Computed values

carbon (space group Fd-3m, no. 227), substitutional Mg atom paired with a substitutional Si atom, charge -1, spin 1/2, about Cs symmetry, nucleus: Si with 4 C at 1.83 to 1.94 Å and 1 Mg at 2.22 Å, part of the defect, 1.94 Å from the atom with the most spin by PBEsol on HSE06 geometries => net spin on the atom (in its Voronoi cell) 0.018 electrons
rutile tin(IV) oxide, N dopant on an O site paired with a N dopant on an O site, charge +1, spin 1/2, about C1 symmetry, nucleus: Sn with 5 O at 2.05 to 2.10 Å and 1 N at 2.17 Å, 2.95 Å from the atom with the most spin by DD-PBE0 on HSE06 geometries (remark: this charge is never the stable one) => net spin on the atom (in its Voronoi cell) 0.017 electrons
wurtzite ZnO (space group P63mc), Ag on Zn's site next to interstitial H, charge +1, spin 1/2, about Cs symmetry, nucleus: Ag with 3 O at 2.02 to 2.17 Å and 1 H at 2.05 Å, part of the defect and with the most spin by HSE06 hybrid DFT (remark: sensitive to the k-mesh) => net spin on the atom (in its Voronoi cell) 0.393 electrons, net s spin on the atom (in its PAW sphere) 0.003 electrons, net p spin on the atom (in its PAW sphere) 0.003 electrons, net d spin on the atom (in its PAW sphere) 0.365 electrons
β-trisilicon tetranitride, Ge dopant on a Si site paired with a Ge dopant on a Si site, charge -1, spin 1/2, about C1 symmetry, nucleus: Si with 4 N at 1.65 to 1.74 Å, 3.02 Å from the atom with the most spin by r²SCAN on HSE06 geometries (remark: this charge is never the stable one) => net spin on the atom (in its Voronoi cell) 0.030 electrons
zinc-blende Si0.5Ge0.5 (space group F-43m, no. 216), Co dopant on a Si site, an ordered alloy, charge -1, spin 1, about Cs symmetry, nucleus: Ge with 3 Si at 2.39 to 2.41 Å and 1 Co at 2.41 Å, 2.41 Å from the atom with the most spin by PBEsol on HSE06 geometries => net spin on the atom (in its Voronoi cell) -0.013 electrons
monoclinic hafnium(IV) oxide, Zr dopant on a Hf site paired with the O self-interstitial, charge +1, spin 1/2, about C1 symmetry, nucleus: Hf with 8 O at 2.04 to 2.78 Å, 2.78 Å from the atom with the most spin by PBEsol on HSE06 geometries (remark: this charge is never the stable one) => net spin on the atom (in its Voronoi cell) 0.001 electrons
ordered Hf0.5Zr0.5O2 (space group Pc, no. 7), W dopant on a Hf site, polar orthorhombic phase, Hf and Zr in alternate (001) planes, charge 0, spin 1, about C1 symmetry, nucleus: Hf with 7 O at 2.03 to 2.26 Å, 3.5 Å from the atom with the most spin by DD-PBE0 on HSE06 geometries => net spin on the atom (in its Voronoi cell) 0.004 electrons
4H-carborundum (space group P63mc, no. 186), S dopant on a C site paired with the C self-interstitial, 4H polytype, charge +1, spin 1/2, on the hexagonal site of C, about C1 symmetry, nucleus: Si with 3 C at 1.80 to 1.85 Å and 1 S at 2.19 Å, 2.31 Å from the atom with the most spin by HSE06 hybrid DFT => net spin on the atom (in its Voronoi cell) 0.043 electrons, net s spin on the atom (in its PAW sphere) 0.006 electrons, net p spin on the atom (in its PAW sphere) 0.008 electrons, net d spin on the atom (in its PAW sphere) 0.012 electrons
elemental silicon, substitutional Zn atom paired with a Co interstitial defect, charge 0, spin 1/2, about Cs symmetry, nucleus: Co with 1 Zn at 2.40 Å and 9 Si at 2.46 to 2.84 Å, part of the defect and with the most spin by PBEsol on HSE06 geometries (remark: the ground state is unsure; may be spin-contaminated) => net spin on the atom (in its Voronoi cell) 0.930 electrons
germanium, Ge vacancy paired with a H interstitial defect, at the measured lattice, charge 0, spin 1/2, about Cs symmetry, nucleus: Ge with 3 Ge at 2.46 to 2.55 Å and 1 H at 2.72 Å, 3.57 Å from the atom with the most spin, mean of 2 alike by r²SCAN on HSE06 geometries (remark: probably depends on the cell's size; sensitive to the k-mesh) => net spin on the atom (in its Voronoi cell) 0.041 electrons
zinc-blende GaAs (space group F-43m), O on As's site next to S on As's site, charge +1, spin 1/2, about Cs symmetry, nucleus: Ga with 4 As at 2.45 Å, 4.08 Å from the atom with the most spin, mean of 2 alike by PBEsol on HSE06 geometries (remark: this charge is never the stable one) => net spin on the atom (in its Voronoi cell) 0.025 electrons
monoclinic zirconium(IV) oxide (space group P21/c, no. 14), Ag dopant on a Zr site, charge 0, spin 1/2, about C1 symmetry, nucleus: Ag with 4 O at 1.94 to 2.01 Å, part of the defect, 3.02 Å from the atom with the most spin by r²SCAN on HSE06 geometries (remark: a lower, rearranged state exists) => net spin on the atom (in its Voronoi cell) 0.006 electrons